At the HSE06-D3(BJ) level, the band of the O-H stretch of OH bonded to Si (one mode per cell) at the reacting site after the step O-HfCl3* + H2O2 → O-HfCl2(OOH)* + HCl (earlier: HfCl4 binds at O-H and loses Cl as HCl) on SiO2(101) (α-cristobalite, 4.9 single silanols/nm²) (1.6 nm² cell) (remark: such values missed their lab check in r2SCAN+rVV10; the product may have lower forms) shows a band position (harmonic approximation) of 3866 cm-1.

According to r2SCAN+rVV10, a shorted capacitor of wurtzite Al0.86B0.14N (0001) between Ta(111) electrodes (8 cation planes thick, ordered alloy with zigzag chains of the rarer cation, bcc Ta strained to fit the film, single domain, at the interface that the polarization points toward) (remark: not checked against measurements; an electrode reconstructed; an interface reacted) has an areal number density of film N to electrode Ta contacts of 5.4 per nm², a shortest distance from a film nitrogen atom to an electrode tantalum atom of 2.27 Å, an average N(film)–Ta(electrode) bond length of 2.45 Å, an areal number density of film Al to electrode Ta contacts of 28.7 per nm², a shortest distance from a film aluminum atom to an electrode tantalum atom of 2.61 Å and an average Al(film)–Ta(electrode) bond length of 2.96 Å.

According to ωB97M-V/C-PCM//B3LYP-D4, hydrolytic cleavage of the silicon–oxygen bond of the SiO2 model compound Si(OSiH3)F2-OSiH3 by H3O⁺ in aqueous acid (4 further explicit waters, etchant at 1 mol/L, associative path) (remark: this method missed its lab check; probably too high, as the hydronium must stay beside the bond) has an effective activation Gibbs energy at 25 °C (maximum rise above the lowest preceding minimum, reactants included) of 78.7 kJ/mol and a log10 k (Eyring, per bond, k in s⁻¹, 25 °C, 1 M etchant) of -1.0.

According to ωB97X-D3(BJ), the gas-phase ligand exchange Cu(iPr-amd) + SiCl4 → CuCl + SiCl3N(C(CH3)(NCH(CH3)2))(CH(CH3)2) (iPr-amd: N,N'-diisopropylacetamidinate) has a molar activation entropy from infinitely separated reactants along the singlet reaction path at 1 bar and 298 K of -194.6 J/(mol K) and a zero-point energy correction to the activation enthalpy from separated reactants (singlet pathway) of 4.5 kJ/mol.

At the spin-polarized r2SCAN+rVV10 on geometries relaxed without spin level, a wurtzite AlN(0001) film sandwiched between Ti-terminated TiN(111) electrodes under short-circuit conditions (8 cation planes thick, rock-salt TiN strained to fit the film, abrupt single-domain model, with 1/3 N added for each outermost cation at its top interface, polarized away from the top interface) (remark: not checked against measurements; includes any change in the interface's reconstruction) shows an uncorrected N incorporation energy at the stoichiometric interface, referenced to N2 at 0 K of 0.31 eV per N added.

According to LAK on r2SCAN geometries, an O atom (bonded to 1 In and 2 Zn; 3.06 Å from the defect) at an O vacancy (charge +2; the missing O was bonded to 2 In and 1 Zn; nearest metals In at 2.3 Å, Zn at 2.6 Å, Zn at 2.8 Å, In at 2.9 Å and Zn at 3.2 Å) in a-In–Ga–Zn–O with cation ratio In:Ga:Zn = 2:1:2 (remark: such values missed their lab check; a learned potential made the glass) has a ¹⁷O NMR quadrupolar coupling parameter C_Q of 4.83 MHz.

According to r2SCAN, Na on Cd's site next to a vacancy of Cd in zinc-blende CdTe (F-43m) (in its lowest form at each charge) (remark: not checked against measurements) has a relaxation volume at charge -1, Fermi level at the top of the valence band of -19.6 Å3, a trace of the relaxation volume tensor for q = -1, E_F at the CBM of -32.3 Å3, a lower bound over defect orientations of the formation energy change per unit tensile biaxial strain in the (001) plane, charge -1, Fermi level at VBM of 0 meV/%, a biaxial strain coefficient of the defect formation energy ((001) plane, tensile positive), highest value over all orientations, charge state -1, Fermi energy at the valence-band edge of 97 meV/%, a dE_f/dε for uniaxial stress ∥ [110] (ε > 0 in tension, q = -1, E_F = E_VBM, min. over orientations) of -1 meV/% and an upper limit over orientations of the formation energy vs. tensile strain slope, uniaxial stress along [110], charge -1, Fermi energy at the valence band edge of 82 meV/%.

At the r2SCAN on HSE06 geometries level, Cd at the Ga position complexed with Zn at the Ga position in α-gallium nitride (charge 0, spin 1, about C1 symmetry, nucleus: Zn with 4 N at 2.00 to 2.02 Å, part of the defect, 2.02 Å from the atom with the most spin) shows a C_Q(⁶⁷Zn) of 17.0 MHz and a net unpaired spin inside the atomic Voronoi polyhedron of 0.043 electrons.